Computed values

crystal; space group; theory; bulk modulus [GPa]
CoNi7; Fm-3m; r²SCAN; 213